Simulation summary

Within r2SCAN with semicore states, an In atom (bonded to 6 O at 2.04 to 2.49 Å) in amorphous In-Zn mixed oxide with a molar In-to-Zn ratio of 5:1 (quenched structure 7, no defects) (remark: such values missed their lab check, which had only other elements; a learned potential made the glass) is found to have a ¹¹⁵In nuclear quadrupole coupling constant (C_Q) of -302 MHz. An In atom (bonded to 5 O at 2.11 to 2.32 Å) in non-crystalline In–Ga–Zn oxide with [In]:[Ga]:[Zn] = 2:1:3 (quenched structure 6, no defects) was studied in r2SCAN with semicore states (remark: such values missed their lab check, which had only other elements; a learned potential made the glass), where its ¹¹⁵In nuclear quadrupole coupling constant (C_Q) equals 222 MHz. An In atom (bonded to 6 O; 3.02 Å from the defect) at interstitial H (charge -1; as H on metal; nearest metals Ga at 1.7 Å, In at 1.8 Å, Zn at 3.0 Å, In at 3.0 Å and Zn at 3.1 Å) in amorphous In-Ga-Zn oxide (In:Ga:Zn = 2:1:2) was studied in HSE06 on r2SCAN geometries (remark: such values missed their lab check, which had only other elements; a learned potential made the glass; usually not the lowest form at this charge; includes a lasting rearrangement of the glass), where its ¹¹⁵In nuclear quadrupole coupling constant (C_Q) equals -208 MHz. Within r2SCAN with semicore states, an In atom (bonded to 6 O at 2.11 to 2.30 Å) in amorphous In-Ga mixed oxide with a molar In-to-Ga ratio of 3:1 (quenched structure 8, no defects) (remark: such values missed their lab check, which had only other elements; a learned potential made the glass) is found to have a ¹¹⁵In nuclear quadrupole coupling constant (C_Q) of -140 MHz. An In atom (with a share of the trapped electrons; neighbours O at 2.12, 2.20, 2.21 and 2.34 Å; nearest metal Ga at 2.69 Å; 4.77 Å from the defect) at interstitial H (charge -1; as a hydroxyl; nearest metals Ga at 2.3 Å, In at 2.5 Å, Ga at 2.5 Å, In at 2.6 Å and In at 2.9 Å) in non-crystalline In–Ga–Zn oxide with [In]:[Ga]:[Zn] = 3:2:1 was studied in LAK on r2SCAN geometries (remark: such values missed their lab check, which had only other elements; a learned potential made the glass; metals trap two of the electrons, and in HSE06 such forms are almost never as stable as charge +1; includes a lasting rearrangement of the glass; the sign means little, as η is near 1), where its ¹¹⁵In nuclear quadrupole coupling constant (C_Q) equals 201 MHz and its EFG asymmetry parameter η equals 0.95. An In atom (bonded to 6 O; 3.18 Å from the defect) at interstitial H (charge +1; as a hydroxyl; nearest metals In at 2.3 Å, Ga at 2.4 Å, Ga at 2.7 Å, In at 3.0 Å and In at 3.2 Å) in amorphous In-Ga mixed oxide with a molar In-to-Ga ratio of 2:1 was studied in HSE06 on r2SCAN geometries (remark: such values missed their lab check, which had only other elements; a learned potential made the glass), where its ¹¹⁵In nuclear quadrupole coupling constant (C_Q) equals 224 MHz. An In atom (bonded to 5 O at 2.07 to 2.34 Å) in amorphous In-Zn mixed oxide with a molar In-to-Zn ratio of 2:1 (quenched structure 8, no defects) was studied in r2SCAN with semicore states (remark: such values missed their lab check, which had only other elements; a learned potential made the glass), where its ¹¹⁵In nuclear quadrupole coupling constant (C_Q) equals -268 MHz.